Calculations on an O atom (bonded to 1 In and 3 Zn at 1.92 to 2.12 Å) in amorphous In-Ga-Zn oxide (In:Ga:Zn = 4:1:1) (defect-free, quenched sample 7) with LAK on r2SCAN geometries (remark: such values missed their lab check; a learned potential made the glass) yield a ¹⁷O quadrupolar coupling constant C_Q of 3.27 MHz.
Calculations on a pair made of Ca replacing Ga and Mn replacing Ga (Ca<sub>Ga</sub>–Mn<sub>Ga</sub>) in α-GaN (N↑ − N↓ equivalent to 3 μB at q = 0 and 4 μB at q = -1) with DD-r2SCAN (remark: such barriers missed their lab check, and real ones can be far lower) yield a classical electron trapping barrier from configuration-coordinate potential energy curves, defect charge 0 before capture of 0.68 eV, a nonradiative electron capture barrier in the Marcus approximation, charge state 0 before capture of 0.90 eV and a Marcus barrier for hole capture in charge state -1 of 0.27 eV.